With r2SCAN meta-GGA, we obtain for BaPbHgO2Cl2 (Cm) an isotropic shear modulus μ (Hill approximation) of 14.64 GPa, a Young's modulus E in the Hill approximation of 38.67 GPa, a Voigt-Reuss-Hill Poisson ratio ν_VRH of 0.320, a longitudinal sound velocity v_l (polycrystalline) of 2.918 km s⁻¹ and a shear sound speed (polycrystalline) of 1.500 km s⁻¹.

With rev-vdW-DF2, we obtain for AlO2 (P-1) an isotropic shear modulus μ (Hill approximation) of 27.47 GPa, a Young's modulus E in the Hill approximation of 69.28 GPa and a Voigt-Reuss-Hill Poisson ratio ν_VRH of 0.261.

With SevenNet-l3i5 (machine-learned potential), we obtain for RbKNaAs (P63mc) (on the lattice of RbKNaSb) an isotropic shear modulus μ (Hill approximation) of 5.21 GPa, a Young's modulus E in the Hill approximation of 13.26 GPa, an elastic stiffness coefficient c11 of 16.66 GPa, an elastic stiffness coefficient c12 of 8.92 GPa, an elastic stiffness coefficient c13 of 5.95 GPa and an elastic stiffness coefficient c33 of 13.74 GPa.

Calculations on Sc4In3Ge (Pmm2) with MACE-MPA-0 (machine-learned potential) yield an isotropic shear modulus μ (Hill approximation) of 24.92 GPa, a Young's modulus E in the Hill approximation of 66.20 GPa, a Voigt-Reuss-Hill Poisson ratio ν_VRH of 0.328, a longitudinal sound velocity v_l (polycrystalline) of 4.254 km s⁻¹, a shear sound speed (polycrystalline) of 2.151 km s⁻¹ and a θ_D from the mean sound velocity of 252.4 K.

Calculations on Sc5PdAl4 (P4/mmm) with PET-OMat-S (machine-learned potential) yield an isotropic shear modulus μ (Hill approximation) of 37.52 GPa, a Young's modulus E in the Hill approximation of 97.49 GPa, an elastic stiffness coefficient c11 of 102.5 GPa, an elastic stiffness coefficient c12 of 73.83 GPa, an elastic stiffness coefficient c13 of 72.51 GPa and an elastic stiffness coefficient c33 of 89.09 GPa.

With PET-OMat-S (machine-learned potential), we obtain for Y2Cu2Cd (Immm) an isotropic shear modulus μ (Hill approximation) of 26.34 GPa, a Young's modulus E in the Hill approximation of 70.24 GPa, a Voigt-Reuss-Hill Poisson ratio ν_VRH of 0.333, a longitudinal sound velocity v_l (polycrystalline) of 4.006 km s⁻¹, a shear sound speed (polycrystalline) of 2.005 km s⁻¹ and a θ_D from the mean sound velocity of 242.1 K.

Calculations on ReNi7 (Fm-3m) with r2SCAN meta-GGA (remark: doubtful) yield an isotropic shear modulus μ (Hill approximation) of 95.38 GPa, a Young's modulus E in the Hill approximation of 252.5 GPa, an elastic stiffness coefficient c11 of 311.1 GPa, an elastic stiffness coefficient c12 of 202.3 GPa, an elastic stiffness coefficient c44 of 138.8 GPa and a Voigt-Reuss-Hill Poisson ratio ν_VRH of 0.324.

Calculations on Pd2Ge (I4/mmm) with PET-MAD-S 1.6 (machine-learned potential) (remark: doubtful: it relaxed to a cell whose proportions differ from the given one's by over 8%) yield an isotropic shear modulus μ (Hill approximation) of 29.90 GPa, a Young's modulus E in the Hill approximation of 83.72 GPa, a total-energy difference E − E_P-62m of 47.12 meV atom⁻¹, a Voigt-Reuss-Hill Poisson ratio ν_VRH of 0.400, a longitudinal sound velocity v_l (polycrystalline) of 4.288 km s⁻¹ and a shear sound speed (polycrystalline) of 1.752 km s⁻¹.

With DFT (PBEsol), we obtain for LiVRuSi (F-43m) an isotropic shear modulus μ (Hill approximation) of 100.9 GPa, a Young's modulus E in the Hill approximation of 257.9 GPa, an elastic stiffness coefficient c11 of 273.8 GPa, an elastic stiffness coefficient c12 of 152.9 GPa, an elastic stiffness coefficient c44 of 142.4 GPa and a Voigt-Reuss-Hill Poisson ratio ν_VRH of 0.278.

With PET-MAD-S 1.6 (machine-learned potential), we obtain for SrCu2GeSb2 (P-3m1) an isotropic shear modulus μ (Hill approximation) of 12.57 GPa, a Young's modulus E in the Hill approximation of 34.83 GPa, an elastic stiffness coefficient c11 of 78.05 GPa, an elastic stiffness coefficient c12 of 60.51 GPa, an elastic stiffness coefficient c13 of 41.84 GPa and an elastic stiffness coefficient c33 of 47.03 GPa.

Calculations on Li (Fm-3m) with MEAM (force field) yield an isotropic shear modulus μ (Hill approximation) of 5.62 GPa, a Young's modulus E in the Hill approximation of 14.75 GPa and a Voigt-Reuss-Hill Poisson ratio ν_VRH of 0.311. In the lab, Li (bcc, Im-3m) shows a shear modulus of 4.3 GPa, a Young's modulus of 11.47 GPa (83 K) and a Poisson's ratio of 0.36 (polycrystal, derived from measured elastic moduli).

With PET-MAD-S 1.6 (machine-learned potential), we obtain for In3GaAsSb3 (Pm) an isotropic shear modulus μ (Hill approximation) of 23.64 GPa, a Young's modulus E in the Hill approximation of 60.66 GPa, a Voigt-Reuss-Hill Poisson ratio ν_VRH of 0.283, a hardness (Vickers, empirical estimate) of 3.570 GPa, a longitudinal sound velocity v_l (polycrystalline) of 3.732 km s⁻¹ and a shear sound speed (polycrystalline) of 2.054 km s⁻¹.

Calculations on Ta3Co7MoAl (P3m1) with PET-OMat-S (machine-learned potential) yield an isotropic shear modulus μ (Hill approximation) of 86.38 GPa, a Young's modulus E in the Hill approximation of 229.3 GPa, an elastic stiffness coefficient c11 of 381.4 GPa, an elastic stiffness coefficient c12 of 150.6 GPa, an elastic stiffness coefficient c13 of 148.9 GPa and an elastic stiffness coefficient c33 of 338.2 GPa.

With MACE-MPA-0 (machine-learned potential), we obtain for CoPtTi2Si4 (Pm) (remark: doubtful: it relaxed to a cell whose proportions differ from the given one's by over 8%) an isotropic shear modulus μ (Hill approximation) of 48.98 GPa, a Young's modulus E in the Hill approximation of 130.0 GPa, a Voigt-Reuss-Hill Poisson ratio ν_VRH of 0.327, a longitudinal sound velocity v_l (polycrystalline) of 5.352 km s⁻¹, a shear sound speed (polycrystalline) of 2.713 km s⁻¹ and a θ_D from the mean sound velocity of 372.0 K.

Calculations on Ca3Cu2Zn2P4 (P-3m1) with PET-OMAD-S (machine-learned potential) yield an isotropic shear modulus μ (Hill approximation) of 49.66 GPa, a Young's modulus E in the Hill approximation of 122.2 GPa, an elastic stiffness coefficient c11 of 172.9 GPa, an elastic stiffness coefficient c12 of 44.56 GPa, an elastic stiffness coefficient c13 of 38.31 GPa and an elastic stiffness coefficient c33 of 108.4 GPa.

Calculations on Nb3Ru4Zn (R-3m) with PET-OMat-S (machine-learned potential) yield an isotropic shear modulus μ (Hill approximation) of 70.73 GPa, a Young's modulus E in the Hill approximation of 191.1 GPa, an elastic stiffness coefficient c11 of 319.8 GPa, an elastic stiffness coefficient c12 of 161.7 GPa, an elastic stiffness coefficient c13 of 157.4 GPa and an elastic stiffness coefficient c33 of 331.2 GPa.

With MACE-MPA-0 (machine-learned potential), we obtain for CaNbVO6 (P-1) (P-1 ordering, 67% unlike pairs) an isotropic shear modulus μ (Hill approximation) of 45.58 GPa, a Young's modulus E in the Hill approximation of 115.8 GPa, a maximum zone-centre vibrational frequency of the computational cell of 862.8 1/cm, a ΔE relative to the Cm configuration of -6.515 meV atom⁻¹, a Voigt-Reuss-Hill Poisson ratio ν_VRH of 0.270 and a longitudinal sound velocity v_l (polycrystalline) of 6.167 km s⁻¹.

With MACE-MPA-0 (machine-learned potential), we obtain for TiCoCu (I4mm) an isotropic shear modulus μ (Hill approximation) of 65.66 GPa, a Young's modulus E in the Hill approximation of 174.8 GPa, a total-energy difference E − E_Cmcm of 25.98 meV atom⁻¹ and a Voigt-Reuss-Hill Poisson ratio ν_VRH of 0.331.

Calculations on Cd3Hg2S4Se (I-4m2) with PET-OMat-S (machine-learned potential) yield an isotropic shear modulus μ (Hill approximation) of 16.61 GPa, a Young's modulus E in the Hill approximation of 44.82 GPa, an elastic stiffness coefficient c11 of 76.99 GPa, an elastic stiffness coefficient c12 of 27.87 GPa, an elastic stiffness coefficient c13 of 43.57 GPa and an elastic stiffness coefficient c33 of 61.81 GPa.

With MACE-MPA-0 (machine-learned potential), we obtain for Ta2TiGe3C6 (P3m1) an isotropic shear modulus μ (Hill approximation) of 68.00 GPa, a Young's modulus E in the Hill approximation of 180.6 GPa, an elastic stiffness coefficient c11 of 293.5 GPa, an elastic stiffness coefficient c12 of 115.3 GPa, an elastic stiffness coefficient c13 of 119.3 GPa and an elastic stiffness coefficient c33 of 281.3 GPa.

With SevenNet-l3i5 (machine-learned potential), we obtain for Sc3Cu2Si4 (C2/m) an isotropic shear modulus μ (Hill approximation) of 43.80 GPa, a Young's modulus E in the Hill approximation of 116.1 GPa, a Voigt-Reuss-Hill Poisson ratio ν_VRH of 0.325, a longitudinal sound velocity v_l (polycrystalline) of 6.259 km s⁻¹, a shear sound speed (polycrystalline) of 3.186 km s⁻¹ and a θ_D from the mean sound velocity of 421.8 K.

With MACE-MPA-0 (machine-learned potential), we obtain for FeGaAl (Pmmm) an isotropic shear modulus μ (Hill approximation) of 67.54 GPa, a Young's modulus E in the Hill approximation of 168.2 GPa, a Voigt-Reuss-Hill Poisson ratio ν_VRH of 0.245, a longitudinal sound velocity v_l (polycrystalline) of 6.004 km s⁻¹, a shear sound speed (polycrystalline) of 3.488 km s⁻¹ and a θ_D from the mean sound velocity of 465.1 K.

With SevenNet-0 (machine-learned potential), we obtain for MoAg2 (Immm) an isotropic shear modulus μ (Hill approximation) of 23.07 GPa, a Young's modulus E in the Hill approximation of 65.47 GPa, a Voigt-Reuss-Hill Poisson ratio ν_VRH of 0.419, a longitudinal sound velocity v_l (polycrystalline) of 4.005 km s⁻¹, a shear sound speed (polycrystalline) of 1.497 km s⁻¹ and a θ_D from the mean sound velocity of 197.7 K.

With PBEsol+D3(BJ), we obtain for COS (R3m) an isotropic shear modulus μ (Hill approximation) of 3.79 GPa, a Young's modulus E in the Hill approximation of 9.59 GPa, an elastic stiffness coefficient c11 of 10.33 GPa, an elastic stiffness coefficient c12 of 4.58 GPa and an elastic stiffness coefficient c13 of 0.52 GPa.